## Y₄SnPTe₂ (Imma), ordered C2/m structure with 62% unlike-atom pairs
HSE06 hybrid DFT results
density of states within about 0.4 eV of the Fermi level: 0.233 states/eV per atom

## bismuth iridate pyrochlore
MS1 results
reflectance at 589 nm: 12.89 %
refractive index at 589 nm: 2.019
extinction coefficient at 589 nm: 0.395
refractive index at 193 nm: 1.724
extinction coefficient at 193 nm: 1.808

## B2 VRu (Pm-3m), at 12 GPa
MS-PBEl results
density of states within about 0.2 eV of the Fermi level: 1.469 states/eV per atom
mean Fermi velocity: 3.412 10⁵ m/s

## lanthanum gallium telluride (La₂GaTe) (P4/mmm)
DFT-LDA results
remark: doubtful: it includes the strain energy of another functional's geometry
energy relative to the Cmcm structure: 75.28 meV/atom

## Ti₃Co₂Al₃ intermetallic (P6̄2m)
r2SCAN+rVV10 results
formation energy: -0.4 eV per atom

## cerium hafnium oxide (Ce₂HfO₆) (P3̄m1), under uniaxial strain of -3% in the [0001] direction
r2SCAN meta-GGA results
remark: doubtful
mean electron effective mass: 4.16 electron masses

## Ge₃C₄ (C2/m)
r2SCAN0 results
theoretical band gap: 2.4 eV

## GeSe2 (P41212)
rev-vdW-DF2 results
volume: 27 Å³ per atom

## Bi₃As₅Te₆ (Pm), -2% isotropic strain within the (001) plane
N12 results
energy relative to the unstrained cell: 4.692 meV/atom
mean in-plane stress, positive in tension: -1.232 GPa

## manganese titanium vanadium oxide (MnTiVO₄) (Cm), +1.6% equibiaxial strain in (010), other strain components zero
DFT (PBEsol) results
mean distance to the nearest neighbour: 1.998 Å
shortest distance from O to its first shell of neighbours: 1.970 Å
longest distance from O to its first shell of neighbours: 2.146 Å

## Sc₂AuAg intermetallic (Pmma)
r2SCAN meta-GGA results
density of states within about 0.2 eV of the Fermi level: 1.261 states/eV per atom

## HfTaSe₃Te (P3m1)
rVV10 results
remark: without LO-TO splitting
highest zone-center phonon frequency: 224 cm⁻¹

## CrPt₄ intermetallic (I4/m)
EV93 results
remark: not the ground state
net magnetic moment: 0.5 μB per atom

## Hf2Ir2Co2InGa (P-4m2), +2% biaxial strain in the (001) plane
DFT (PBEsol) results
density of states within about 0.2 eV of the Fermi level: 0.596 states/eV per atom
energy relative to the unstrained cell: 12.95 meV/atom
mean in-plane stress, positive in tension: 6.865 GPa

## Sn2CdO2I2 (C2/m)
r2SCAN+rVV10 results
mean electron effective mass: 0.36 electron masses

## Ti₂Co₃Cu intermetallic (R3̄m)
r2SCAN+SOC results
remark: doubtful
net magnetic moment: 0.4 μB per atom